Simulation summary

DFT-PBE run on FeB-type SiTi(100) surface, 13.1 Å thick finished: WF = 2.94 eV
LAK run on rock-salt OSr (remark: doubtful: it includes the strain energy of another functional's geometry) finished: ΔEf = -3.03 eV/atom [measured: formation enthalpy -592 kJ/mol (NaCl type, 298 K)]
MACE-MPA-0 (machine-learned potential) run on Ge2SbGaTe5 in P3m1, neutral Ge vacancy (site 2 of 2), 36-atom cell, from the pure elements (remark: doubtful: it includes the strain energy of another functional's geometry) finished: defect formation energy = 0.27 eV
DFT-PBEsol run on Cl2IPSc2, ultrathin sheet finished: E_vac − E_VBM = 4.70 eV
PET-OMat-S+D3(BJ) (machine-learned potential) run on ordered Hf0.5Zr0.5S2 in No. 164, chlorine dopant on a sulfur site (Cl_S) (next to 3 Zr), 1 out of 16 finished: substitution energy = -0.63 eV
HSE06@PBE run on O8Sn3Zr in No. 71, silicon dopant on a tin site (Si_Sn) (site 2 of 2), 1 out of 6 finished: theoretical widest gap in the density of states around EF = 3.529 eV, theoretical energy of the lowest unoccupied state relative to the highest occupied state = 3.529 eV
LAK run on Mg3P2(11-20) surface in No. 164, 10.3 Å thick finished: theoretical minimum direct band gap = 1.530 eV [measured: bulk Mg3P2 (Ia-3): band gap 1.6 eV (approximate value)]
LDA (VWN) run on SSeW in No. 164, ultrathin sheet, 1 ML (remark: doubtful) finished: me* = 0.62 m₀
HSE06@PBE run on Ge2Si in No. 20 finished: theoretical bandgap = 1.28 eV
PBE0@PBE run on ordered In0.5Ga0.5Se in No. 164, ultrathin sheet, N = 2 layers finished: theoretical bandgap = 2.35 eV
PBE+D3(BJ) run on ScAlB10N12 in Imm2 (remark: doubtful) finished: hole eff. mass (directional harmonic avg.) = 2.372 m₀
DFT-PBEsol run on CdMgTe4Zn2 in No. 8 finished: min. internuclear distance = 2.628 angstrom
DFT-r2SCAN run on N2NbV in No. 25 finished: density of states within about 0.4 eV of the Fermi energy = 0.144 states/eV per atom
DFT (LDA) run on Al3CoCuIr in No. 99, gallium dopant on an aluminum site (Ga_Al) (next to 4 Cu and 4 Ir), 1 out of 12 (remark: doubtful: it includes the strain energy of another functional's geometry) finished: substitution energy = 0.85 eV
Stillinger-Weber (force field) run on ordered CdS0.5Te0.5 in No. 31 finished: volume per atom = 29.1 A^3/atom
DFT-r2SCAN run on RuAl2 in I4/mmm, (100) surface, 9.4 Å film finished: γ_surf = 2.73 J m-2